First-principles data

Within LDA, AgAlO2 (I-42d) is found to have a lowest optical phonon at the zone centre (negative if imaginary) of 51.43 cm⁻¹.

Within SevenNet-l3i5 (machine-learned potential), Hg3MgS2Te2 (Pm) is found to have a lowest optical phonon at the zone centre (negative if imaginary) of 12.66 cm⁻¹.

Al3Ga3TeSe2S3 (P31m) (-1% biaxial strain in the (0001) plane) was studied in r²SCAN+D3(BJ), where its lowest optical phonon at the zone centre (negative if imaginary) equals 67.08 cm⁻¹.

ordered Sc0.5Al0.5N (P4/nmm) (at 4.5 GPa) was studied in r2SCAN, where its lowest optical phonon at the zone centre (negative if imaginary) equals 142.9 cm⁻¹.

ordered Zr2.5Ti0.5Sn (I4/mmm) (+4.5% shear strain between [001] and [110]) was studied in PET-OMat-S (machine-learned potential), where its lowest optical phonon at the zone centre (negative if imaginary) equals 52.92 cm⁻¹.

Within HSE06, YIrSi3 (yttrium iridium silicide) (I4mm) is found to have a lowest optical phonon at the zone centre (negative if imaginary) of 117.2 cm⁻¹.

intermetallic WIr3 (Pm-3m) was studied in PBEsol, where its lowest optical phonon at the zone centre (negative if imaginary) equals 111.6 cm⁻¹.

Ta2SiC (P6_3/mmc) was studied in SevenNet-0 (machine-learned potential), where its lowest optical phonon at the zone centre (negative if imaginary) equals 60.37 cm⁻¹.

chalcopyrite AlCuTe2 (at 0.5 GPa) was studied in PBEsol, where its lowest optical phonon at the zone centre (negative if imaginary) equals 56.08 cm⁻¹, its mean lattice thermal conductivity at 300 K equals 12.71 W/(m K), its lattice thermal conductivity across the c axis at 300 K equals 12.86 W/(m K), its lattice thermal conductivity along the c axis at 300 K equals 12.40 W/(m K) and its mean lattice thermal conductivity at 300 K with a single isotope of each element equals 13.03 W/(m K). Measurements on AlCuTe2 (chalcopyrite, I-42d) at ambient pressure find a thermal conductivity of 0.0325 W/(cm K) and a thermal conductivity of 0.032 W/(cm K).

Sb2S2Se (R-3m) (-1.5% biaxial strain in the (0001) plane) was studied in PET-MAD-S 1.6+D3(BJ) (machine-learned potential), where its lowest optical phonon at the zone centre (negative if imaginary) equals 56.37 cm⁻¹.

Pd2AgZn (Fm-3m) (at 8 GPa) was studied in HISS, where its lowest optical phonon at the zone centre (negative if imaginary) equals 162.5 cm⁻¹.

LiIrTe2 (lithium iridium telluride) (P-3m1) (+2.25% shear strain between [11-20] and [1-100]) was studied in PET-OMAD-S (machine-learned potential), where its lowest optical phonon at the zone centre (negative if imaginary) equals 143.2 cm⁻¹.